Relaxed structures from a DFT study of interstitial He at the I2 stacking fault on (0001) in CdSe (P63mc)

They can include metastable forms, forms that only their symmetry keeps from distorting, and reference structures, such as a clean host or a free molecule. Many lattices were held, and may come from another functional. Learned potentials proposed many of the starting structures, and made any amorphous part.

A periodic cell with the fault and a point defect at one site (96 Cd, 1 He and 96 Se atoms), relaxed in r2SCAN:
193
Lattice="13.0401 -7.5287 0 0 15.0574 0 -2.1733 -1.2548 28.355" pbc="T T T"
Cd 6.519 -3.764 0.001
Cd 10.866 -3.763 0
Cd 0 0.001 0.002
Cd 4.345 0 0.002
Cd 8.691 0.001 0.002
Cd 2.173 3.764 0.001
Cd 6.519 3.765 0
Cd 10.864 3.765 0.001
Cd -0.001 7.528 0
Cd 4.346 7.528 0.001
Cd 8.692 7.528 0
Cd 2.173 11.293 0
Se 6.523 -3.76 2.664
Se 10.868 -3.759 2.663
Se 0.003 0.005 2.665
Se 4.349 0.005 2.665
Se 8.697 0.004 2.664
Se 2.176 3.769 2.664
Se 6.524 3.77 2.663
Se 10.867 3.768 2.664
Se 0.002 7.534 2.664
Se 4.349 7.535 2.664
Se 8.695 7.532 2.663
Se 2.175 11.296 2.663
Cd 10.868 -6.268 3.541
Cd 4.349 -2.506 3.541
Cd 8.696 -2.505 3.547
Cd 2.176 1.26 3.548
Cd 6.524 1.261 3.542
Cd 10.87 1.259 3.547
Cd 0.002 5.025 3.541
Cd 4.35 5.025 3.541
Cd 8.697 5.024 3.548
Cd 2.176 8.788 3.547
Cd 6.524 8.789 3.546
Cd 0.002 12.551 3.541
Se 10.864 -6.267 6.204
Se 4.347 -2.508 6.205
Se 8.694 -2.504 6.21
Se 2.174 1.26 6.211
Se 6.524 1.263 6.205
Se 10.868 1.26 6.211
Se -0.003 5.026 6.204
Se 4.351 5.027 6.204
Se 8.694 5.025 6.211
Se 2.174 8.789 6.211
Se 6.521 8.789 6.21
Se 0 12.549 6.204
Cd 6.521 -3.759 7.091
Cd 10.868 -3.759 7.09
Cd -0.004 0.002 7.079
Cd 4.353 0.002 7.078
Cd 8.695 0.006 7.091
Cd 2.175 3.776 7.078
Cd 6.52 3.77 7.091
Cd 10.868 3.77 7.092
Cd 0.001 7.534 7.091
Cd 4.348 7.535 7.091
Cd 8.694 7.535 7.091
Cd 2.173 11.299 7.091
Se -0.008 -0.003 9.741
Se 4.359 -0.003 9.74
Se 2.176 3.779 9.74
Se 6.522 -3.761 9.755
Se 10.869 -3.762 9.754
Se 8.696 0.003 9.755
Se 6.522 3.767 9.755
Se 10.87 3.767 9.755
Se 0.002 7.531 9.755
Se 4.35 7.531 9.754
Se 8.696 7.532 9.755
Se 2.176 11.296 9.755
Cd 10.869 -6.27 10.635
Cd 4.349 -2.508 10.634
Cd 8.696 -2.507 10.631
Cd 2.176 1.257 10.571
Cd 6.523 1.258 10.633
Cd 10.869 1.258 10.633
Cd 0.002 5.022 10.634
Cd 4.349 5.022 10.634
Cd 8.696 5.022 10.631
Cd 2.176 8.786 10.631
Cd 6.523 8.786 10.632
Cd 0.003 12.55 10.636
Se 2.173 1.253 13.225
Se 10.867 -6.277 13.297
Se 4.345 -2.51 13.297
Se 8.693 -2.512 13.294
Se 6.517 1.251 13.296
Se 10.866 1.252 13.295
Se -0.001 5.015 13.297
Se 4.343 5.017 13.296
Se 8.69 5.016 13.293
Se 2.172 8.782 13.294
Se 6.519 8.782 13.295
Se -0.001 12.548 13.298
Cd 8.694 -5.021 14.175
Cd 6.52 -1.259 14.176
Cd 10.866 -1.258 14.175
Cd 2.173 -1.249 14.179
Cd 0.006 2.503 14.178
Cd 4.341 2.505 14.175
Cd 8.691 2.506 14.174
Cd 2.17 6.274 14.176
Cd 6.517 6.272 14.173
Cd 10.862 6.27 14.175
Cd -0.001 10.037 14.174
Cd 4.345 10.036 14.175
He 2.17 1.249 15.949
Se 8.676 -5.018 16.838
Se 6.516 -1.256 16.839
Se 10.852 -1.248 16.838
Se 8.707 2.514 16.837
Se 2.172 6.266 16.839
Se 6.532 6.281 16.836
Se 10.87 6.273 16.838
Se -0.005 10.016 16.837
Se 4.347 10.018 16.837
Se 2.172 -1.319 16.858
Se -0.054 2.535 16.858
Se 4.394 2.534 16.856
Cd 6.505 -3.765 17.725
Cd 10.822 -3.744 17.742
Cd 0.006 0 17.717
Cd 4.339 -0.003 17.717
Cd 8.683 0.009 17.725
Cd 2.171 3.753 17.717
Cd 6.557 3.784 17.739
Cd 10.879 3.764 17.725
Cd -0.006 7.51 17.727
Cd 4.351 7.511 17.725
Cd 8.703 7.534 17.726
Cd 2.17 11.239 17.741
Se 6.513 -3.769 20.389
Se 10.857 -3.766 20.401
Se -0.001 -0.005 20.384
Se 4.342 -0.004 20.383
Se 8.687 -0.003 20.389
Se 2.17 3.757 20.384
Se 6.523 3.763 20.399
Se 10.867 3.759 20.389
Se -0.005 7.52 20.39
Se 4.344 7.519 20.389
Se 8.693 7.525 20.389
Se 2.17 11.28 20.4
Cd 8.684 -5.025 21.274
Cd 2.171 -1.261 21.265
Cd 6.513 -1.259 21.268
Cd 10.859 -1.255 21.275
Cd -0.004 2.504 21.265
Cd 4.344 2.505 21.265
Cd 8.695 2.505 21.274
Cd 2.17 6.265 21.268
Cd 6.52 6.273 21.274
Cd 10.867 6.269 21.268
Cd -0.006 10.028 21.275
Cd 4.345 10.027 21.274
Se 8.689 -5.023 23.937
Se 2.17 -1.258 23.929
Se 6.516 -1.257 23.931
Se 10.863 -1.257 23.937
Se -0.003 2.506 23.929
Se 4.343 2.506 23.929
Se 8.692 2.507 23.936
Se 2.17 6.27 23.932
Se 6.518 6.272 23.936
Se 10.864 6.271 23.932
Se -0.004 10.034 23.937
Se 4.344 10.034 23.937
Cd 6.516 -3.766 24.815
Cd 10.864 -3.769 24.811
Cd -0.002 -0.003 24.811
Cd 4.342 -0.004 24.812
Cd 8.688 -0.003 24.815
Cd 2.17 3.76 24.812
Cd 6.515 3.76 24.81
Cd 10.863 3.763 24.815
Cd -0.002 7.524 24.815
Cd 4.343 7.524 24.815
Cd 8.692 7.525 24.815
Cd 2.17 11.29 24.812
Se 6.518 -3.763 27.477
Se 10.866 -3.765 27.475
Se -0.001 0 27.475
Se 4.345 0 27.475
Se 8.692 0 27.477
Se 2.172 3.764 27.475
Se 6.519 3.764 27.474
Se 10.865 3.765 27.478
Se -0.001 7.528 27.477
Se 4.345 7.529 27.477
Se 8.693 7.529 27.478
Se 2.172 11.294 27.476

A periodic cell with the fault and a point defect at one site (96 Cd, 1 He and 96 Se atoms), relaxed in r2SCAN:
193
Lattice="13.0401 -7.5287 0 0 15.0574 0 -2.1733 -1.2548 28.355" pbc="T T T"
Cd 6.523 -3.754 0.003
Cd 10.874 -3.769 0.003
Cd 8.717 -0.01 0.021
Cd 10.863 3.76 0.002
Cd 0.01 7.527 0.003
Cd 8.687 7.526 0.002
Cd 13.02 7.518 0.02
Cd 4.348 7.555 0.021
Cd 2.173 11.302 0.003
Se 6.529 -3.76 2.666
Se 10.878 -3.767 2.666
Se 0.003 -0.002 2.679
Se 4.355 0.004 2.654
Se 8.707 -0.003 2.68
Se 2.184 3.764 2.654
Se 6.526 3.764 2.652
Se 10.873 3.763 2.666
Se 0.012 7.528 2.667
Se 4.354 7.536 2.679
Se 8.699 7.528 2.666
Se 2.181 11.298 2.667
Cd 4.356 -2.502 3.544
Cd 2.184 1.257 3.54
Cd 6.527 1.257 3.541
Cd 0.014 5.017 3.544
Cd 4.356 5.018 3.541
Cd 8.697 5.017 3.543
Cd 10.87 -6.274 3.552
Cd 8.706 -2.514 3.551
Cd 10.881 1.255 3.551
Cd 2.18 8.79 3.553
Cd 6.531 8.789 3.551
Cd 0.006 12.544 3.552
Se 10.874 -6.278 6.215
Se 4.356 -2.512 6.208
Se 8.704 -2.515 6.215
Se 10.878 1.25 6.215
Se 2.183 1.251 6.206
Se 6.529 1.251 6.206
Se 0.011 5.013 6.208
Se 4.357 5.014 6.206
Se 8.702 5.013 6.208
Se 2.182 8.781 6.216
Se 6.53 8.78 6.214
Se 0.009 12.542 6.215
Cd 6.528 -3.768 7.093
Cd 10.878 -3.768 7.094
Cd 0.011 -0.003 7.089
Cd 4.356 -0.003 7.09
Cd 8.701 -0.004 7.09
Cd 2.184 3.759 7.09
Cd 6.529 3.759 7.09
Cd 10.875 3.76 7.094
Cd 0.01 7.522 7.094
Cd 4.356 7.523 7.091
Cd 8.702 7.521 7.094
Cd 2.184 11.291 7.094
Se 6.53 -3.762 9.757
Se 10.878 -3.762 9.757
Se 0.012 0.002 9.754
Se 4.357 0.002 9.754
Se 8.703 0.002 9.754
Se 2.185 3.766 9.754
Se 6.531 3.766 9.754
Se 10.878 3.766 9.757
Se 0.011 7.529 9.757
Se 4.358 7.53 9.755
Se 8.705 7.53 9.757
Se 2.185 11.295 9.758
Cd 10.879 -6.273 10.633
Cd 4.358 -2.506 10.634
Cd 8.704 -2.507 10.633
Cd 2.185 1.257 10.634
Cd 6.53 1.257 10.633
Cd 10.877 1.256 10.633
Cd 0.012 5.02 10.635
Cd 4.358 5.02 10.634
Cd 8.704 5.02 10.634
Cd 2.185 8.784 10.633
Cd 6.531 8.785 10.633
Cd 0.011 12.551 10.633
Se 10.872 -6.27 13.296
Se 4.351 -2.504 13.297
Se 8.698 -2.504 13.296
Se 2.179 1.26 13.296
Se 6.525 1.26 13.295
Se 10.872 1.259 13.296
Se 0.006 5.023 13.297
Se 4.352 5.024 13.296
Se 8.699 5.024 13.297
Se 2.179 8.787 13.296
Se 6.525 8.789 13.296
Se 0.005 12.553 13.296
Cd 8.699 -5.014 14.173
Cd 10.872 -1.251 14.174
Cd 2.178 -1.249 14.176
Cd 6.525 -1.249 14.176
Cd 0.005 2.514 14.177
Cd 4.352 2.514 14.177
Cd 8.698 2.514 14.174
Cd 2.179 6.278 14.177
Cd 6.525 6.279 14.174
Cd 10.873 6.279 14.177
Cd 0.006 10.043 14.174
Cd 4.351 10.044 14.174
Se 8.702 -5.011 16.835
Se 2.179 -1.246 16.839
Se 6.524 -1.246 16.838
Se 10.874 -1.249 16.836
Se 0.007 2.516 16.84
Se 4.352 2.516 16.839
Se 8.698 2.517 16.835
Se 2.179 6.28 16.84
Se 6.526 6.28 16.836
Se 10.875 6.282 16.839
Se 0.008 10.047 16.836
Se 4.351 10.047 16.836
Cd 6.528 -3.758 17.715
Cd 10.875 -3.758 17.722
Cd 0.008 0.008 17.727
Cd 4.352 0.008 17.726
Cd 8.701 0.007 17.716
Cd 2.18 3.771 17.726
Cd 6.526 3.771 17.721
Cd 10.873 3.771 17.716
Cd 0.006 7.538 17.717
Cd 4.354 7.537 17.717
Cd 8.699 7.537 17.717
Cd 2.18 11.302 17.722
Se 6.522 -3.761 20.379
Se 10.868 -3.759 20.386
Se 0.001 0.007 20.391
Se 4.344 0.007 20.39
Se 8.698 0.007 20.379
Se 2.172 3.768 20.391
Se 6.518 3.77 20.385
Se 10.866 3.766 20.38
Se -0.002 7.538 20.381
Se 4.349 7.538 20.381
Se 8.69 7.536 20.381
Se 2.174 11.302 20.386
Cd 6.523 -1.25 21.249
Cd 8.694 -5.013 21.265
Cd 2.173 -1.25 21.281
Cd 10.869 -1.249 21.265
Cd -0.003 2.516 21.281
Cd 4.348 2.517 21.278
Cd 8.692 2.515 21.264
Cd 2.175 6.283 21.25
Cd 6.519 6.28 21.266
Cd 10.864 6.278 21.251
Cd 0.001 10.046 21.265
Cd 4.347 10.047 21.265
Se 8.701 -5.02 23.928
Se 6.552 -1.268 23.914
Se 10.876 -1.254 23.929
Se 2.174 -1.24 23.943
Se 0.009 2.508 23.943
Se 4.339 2.507 23.94
Se 8.688 2.507 23.929
Se 2.175 6.312 23.916
Se 6.513 6.274 23.93
Se 10.838 6.261 23.916
Se -0.001 10.051 23.929
Se 4.349 10.051 23.929
Cd 6.529 -3.771 24.815
Cd 10.875 -3.765 24.81
Cd -0.045 -0.022 24.801
Cd 4.395 -0.024 24.799
Cd 8.708 0.002 24.816
Cd 2.175 3.821 24.799
Cd 6.512 3.762 24.809
Cd 10.859 3.758 24.814
Cd -0.004 7.545 24.815
Cd 4.353 7.546 24.815
Cd 8.681 7.531 24.814
Cd 2.174 11.306 24.81
He 2.176 1.257 26.018
Se 6.53 -3.767 27.477
Se 10.871 -3.765 27.474
Se -0.031 -0.018 27.481
Se 4.382 -0.018 27.479
Se 8.704 -0.003 27.477
Se 2.174 3.805 27.479
Se 6.52 3.763 27.473
Se 10.861 3.761 27.476
Se 0.001 7.539 27.476
Se 4.348 7.539 27.477
Se 8.687 7.526 27.476
Se 2.174 11.297 27.474
Cd 2.176 -1.244 28.341
Cd 0.01 2.507 28.341
Cd 4.339 2.506 28.339
